MS1 gives Ag₃Te₂ (space group P4mm) a D(E) averaged from about 0.2 eV below to about 0.2 eV above EF of 0.448 states/eV per atom.